Simulation summary

Mg1 O4 Sn2 Zn1 (space group Pmm2) by rev-vdW-DF2 → calculated electronic band gap 0.0 eV
Sn3GeO8 (space group C222) by DD-RSH-CAM → calculated electronic band gap 5.0 eV
O10 Os9 (space group P-1), on the lattice of Fe9O10 by r²SCAN → calculated electronic band gap 0.0 eV
Ca1 Cs2 O4 Sn1 (space group P-1), P-1 order by PBEsol → calculated electronic band gap 2.3 eV
Ru7Ir (space group I4/mmm) by HSE06 → calculated electronic band gap 0.0 eV
K3NbO2SeS (space group Cm) by PBEsol → calculated electronic band gap 3.0 eV
Se (space group Cmcm) by rev-vdW-DF2 → calculated electronic band gap 0.6 eV; vs experiment: Se (hexagonal (grey, metallic), P3121): band gap = 1.79 eV (300 K)
Cu1 Sb3 Sn2 (space group Cc), at 4 GPa by N12 → calculated electronic band gap 0.0 eV
Al1 Ga4 N1 P4 (space group R3m), -1.5% biaxial strain in the (0001) plane by HISS → calculated electronic band gap 1.3 eV
α-PbO (space group P4/nmm) by HSE06 → calculated electronic band gap 2.4 eV; vs experiment: band gap = 1.9 eV (tetragonal, indirect)
S4 Sc3 (space group I-43d) by HSE06 → calculated electronic band gap 0.0 eV
Pb5 S3 Se2 Sn1 Te1 (space group Cm) by PBEsol (remark: doubtful: the gap is so narrow that the bands may be crossed or inverted) → calculated electronic band gap 0.1 eV
Cu3In2Sb (space group P4/mmm) by r²SCAN → calculated electronic band gap 0.0 eV
ordered Ta$_{2.5}$Nb$_{0.5}$Si$_2$ (space group P4/m) by WC → calculated electronic band gap 0.0 eV
Fe1 Ge2 Mn1 (space group P4/mmm), -0.75% biaxial strain in the (100) plane by PBEsol+DMFT → calculated electronic band gap 0.0 eV
C$_{22}$H$_{18}$O$_2$ (space group P-1), at 2 GPa by HSE06+D3(BJ) (remark: doubtful: the cell isn't fully relaxed) → calculated electronic band gap 3.1 eV